{"formula": "Ti4MoBi", "sg": "C2/m", "xc": "PET-MAD-S 1.6 (machine-learned potential)", "lowest optical phonon at the zone centre (negative if imaginary) [cm⁻¹]": 107.0}
{"formula": "Ti3Cu2Al4", "sg": "C2/m", "xc": "DFT-PBEsol", "density of states within about 0.2 eV of the Fermi level [states/eV per atom]": 0.624, "shear modulus (Hill average) [GPa]": 87.08, "Young's modulus (Hill average) [GPa]": 212.9, "Poisson's ratio (Hill average)": 0.222, "longitudinal speed of sound in a polycrystal [km/s]": 7.186, "transverse speed of sound in a polycrystal [km/s]": 4.294}
{"formula": "Ba2Au4AlGe3", "sg": "P-4m2", "case": "neutral Ge-on-Au antisite (site 3 of 3), 30-atom cell, chemical potentials of the pure elements", "xc": "DFT-PBEsol", "formation energy [eV]": 0.36}
{"formula": "Au3CuIn (001) surface", "sg": "P2_1/c", "case": "8.3 Å thick film", "xc": "r2SCAN+SOC", "remark": "doubtful", "density of states within about 0.2 eV of the Fermi level [states/eV per atom]": 0.354}
{"formula": "HfCoNiGa (110) surface", "sg": "F-43m", "case": "4.2 Å thick film", "xc": "DFT-HSE06", "remark": "doubtful: it includes the strain energy of another functional's geometry", "surface energy [J/m2]": 2.08}
{"formula": "CoNiCuAl3", "sg": "P4mm", "case": "Au substituting for Ni, 1 in 4", "xc": "DFT-r2SCAN", "lattice constant a [Å]": 2.908, "lattice constant c [Å]": 8.779, "mean distance from the doped site to its 8 nearest neighbours [Å]": 2.606, "change in volume per atom [%]": 3.158}
{"formula": "hcp Ru", "sg": "P6_3/mmc", "case": "substitutional Li atom, site fraction 1/36", "xc": "DFT-HSE06", "density of states within about 0.4 eV of the Fermi level [states/eV per atom]": 0.633}
{"formula": "CaSn2Se3 (010) surface", "sg": "C2/m", "case": "12.7 Å thick film", "xc": "DFT-HSE06", "ionization potential [eV]": 5.09}